Calculated properties

PBE+U predicts that orthorhombic Gd3GeSi (space group Cmmm, orthorhombic) has a maximum spin magnetic moment on a single atom of 7.170 μ_B. DFT (PBE) predicts that tetragonal RuAl2 (space group I4/mmm, tetragonal) (+2% uniaxial deformation along [100]) has a min. optical phonon freq. at Γ (imag. as negative) of 242.6 cm-1. DFT (PBEsol) gives Nb2AsP (space group Imm2) (+1.5% uniaxial strain along [010]) a DOS within ~0.2 eV of EF of 0.175 states/eV per atom, an energy difference ΔE with respect to the unstrained lattice of 2.268 meV atom⁻¹ and a uniaxial stress σ (positive in tension) of 3.157 GPa. PBE+D3(BJ) predicts that orthorhombic ordered TiCl1.5I1.5 (space group Amm2, orthorhombic) has a maximum spin magnetic moment on a single atom of 0.138 μ_B. revPBE predicts that NiSi2 (space group Fm-3m) (-2% uniaxial strain along [001]) (remark: without LO-TO splitting) has a highest phonon wavenumber at q = 0 (without LO–TO splitting) of 334 cm-1. DFT (LDA) gives a freestanding sheet of SnPtS2Se2 (remark: doubtful) an electron affinity (EA) of 4.84 eV. optB88-vdW gives rhombohedral ordered Sn0.5Ge0.5Se0.5Te0.5 (space group R3m, rhombohedral) a conduction-band effective mass of 0.25 mₑ. PET-OMat-S (machine-learned potential) gives orthorhombic Si2As2O (space group Cmc21, orthorhombic) ((100)-plane biaxial strain: -1.5%) an energy difference ΔE with respect to the unstrained lattice of 1.237 meV atom⁻¹ and an average of the two in-plane principal stresses (tension taken as positive) of -0.731 GPa.